| compound | space group | case | functional | remark | result |
|---|---|---|---|---|---|
| B2 lithium auride | - | - | DFT (r2SCAN) | - | mass density 11.44 g cm⁻³; E_hull (compound itself excluded from the hull) -32 meV atom⁻¹; cohesive energy Ec 3.03 eV atom⁻¹; DOS at EF 0.22 per eV per atom |
| Ca₆SnO₈ | Fm-3m, No. 225 | - | hybrid DFT (HSE06) | - | volume per atom 14 A^3/atom |
| Y₃UGe₃ | R3c, No. 161 | - | DFT (r2SCAN) | the magnetic order is undecided | max. atomic moment 2.48 μB; saturation magnetisation μ_0M_s 0.20 T; magnitude of the spin polarization at the Fermi level 87 % |
| sphalerite (zinc(II) sulfide) | - | P substitutional on S (P_{S}) | the study of a defect in DD-RSH-CAM (in r2SCAN's lattice) | - | EC − ED (DD-RSH-CAM) 3.43 eV; DD-RSH-CAM acceptor transition level of the defect relative to the valence band maximum 1.49 eV; deepest defect level from the nearest band edge (DD-RSH-CAM) 1.49 eV |
| ThIBr₃ | C2/m, No. 12 | - | HSE06+D3 | - | total magnetic moment per atom 0.0 μB per atom |
| L10 PtZn | - | - | DFT-PBEsol | - | calculated band gap 0.0 eV |
| Pb₅ZrTi₄O₁₅ (PZT 20/80) | Cmm2, No. 35 | - | hybrid DFT (HSE06) | - | calculated band gap 3.2 eV |
| CsY4Th3As6Te2 | R-3m | - | DFT (r2SCAN) | - | ΔHf -1.7 eV atom⁻¹ |
| ordered PtSe₁.₅S₀.₅ | P-3m1, No. 164 | - | hybrid DFT (HSE06) | - | calculated minimum direct band gap 0.85 eV; calculated band gap with SOC 0.36 eV |
| Pt₄Al₃Ge₄ | R-3m, No. 166 | - | DFT (r2SCAN) | - | ΔHf -0.6 eV atom⁻¹ |
| Mg2SeS3 | P21 | (100) surface | r2SCAN+rVV10 | - | E_surf 0.6 J/m² |
| Mg2Ni3Al2 | I4/mmm | - | DFT (r2SCAN) | - | G 59 GPa; Young modulus 148 GPa |